Ba2Pt3PdGe4 [P-4m2], neutral Pt vacancy (4-fold site), 30-atom cell, from the pure elements; revTPSS (remark: doubtful: it includes the strain energy of another functional's geometry); formation energy 1.62 eV
orthorhombic W3VS6Se2 [Imm2, No. 44], S_Se (q = 0), 24-atom supercell, referenced to the pure elements; rVV10; formation energy -0.66 eV
trigonal Ti9VSi6 [P312, No. 149], Ti_i (q = 0), 32-atom supercell, referenced to the pure elements; HSE06 (remark: doubtful: it includes the strain energy of another functional's geometry); formation energy 2.99 eV
monoclinic Cs2AsTe3 [P21/c, No. 14], Cs_i (q = 0), 24-atom supercell, referenced to the pure elements; PBEsol+D3(BJ) (remark: doubtful: it includes the strain energy of another functional's geometry); formation energy -1.45 eV
Pb8S5SeTe2 [P2/m], neutral S vacancy (site 3 of 3), 32-atom cell, from the pure elements; r2SCAN+SOC (remark: doubtful: it includes the strain energy of another functional's geometry); formation energy 2.21 eV
tetragonal CaPd2Zn2 [I4/mmm, No. 139], B_i (q = 0), 30-atom supercell, referenced to the pure elements; rMS-RPBEl (remark: doubtful: it includes the strain energy of another functional's geometry); formation energy 1.01 eV
Hf3C2Sb [P63/mmc], neutral Hf interstitial, 36-atom cell, from the pure elements; MS0 (remark: doubtful: it includes the strain energy of another functional's geometry); formation energy 4.25 eV
Nb8Ge [Fmmm], neutral Ge-on-Nb antisite (next to 2 Ge and 12 Nb), 36-atom cell, Ge-rich; PBEsol; formation energy -1.00 eV
hexagonal AuCu6Sn5 [P-6m2, No. 187], Va_Sn (q = 0) (site 3 of 3), 36-atom supercell, referenced to the pure elements; r2SCAN+rVV10; formation energy 1.74 eV
tetragonal BaAl2S4 [P4/nbm, No. 125], Va_Al (q = 0) (site 1 of 2), 28-atom supercell, referenced to the pure elements; SevenNet-0 (machine-learned potential); formation energy 4.92 eV
monoclinic Pd5AuIn6 [P2/m, No. 10], Au_Pd (q = 0) (site 1 of 3), 24-atom supercell, referenced to the pure elements; r2SCAN-L (remark: doubtful: it includes the strain energy of another functional's geometry); formation energy 1.03 eV
monoclinic Al8PAs5Sb2 [Pm, No. 6], Al_i (q = 0), 48-atom supercell, referenced to the pure elements; PBEsol+D3(BJ) (remark: doubtful: it includes the strain energy of another functional's geometry); formation energy 2.25 eV
rhombohedral Y8CTe3S3 [R-3m, No. 166], Va_Te (q = 0), 30-atom supercell, referenced to the pure elements; optPBE-vdW (remark: doubtful: it includes the strain energy of another functional's geometry); formation energy 3.38 eV
tetragonal Ti2IrRhCo2Al2 [P-4m2, No. 115], Al_Co (q = 0) (site 1 of 2), 32-atom supercell, referenced to the pure elements; HSE06 (remark: doubtful: it includes the strain energy of another functional's geometry); formation energy 0.85 eV
monoclinic NbW5Mo2 [C2/m, No. 12], Va_Mo (q = 0), 24-atom supercell, referenced to the pure elements; HSE06 (remark: doubtful: it includes the strain energy of another functional's geometry); formation energy 4.52 eV
triclinic MoO3 [P1, No. 1], Va_Mo (q = 0) (site 3 of 4), 32-site supercell, μ_Mo at the Mo-rich limit; HSE06 (remark: doubtful: it includes the strain energy of another functional's geometry); formation energy 11.83 eV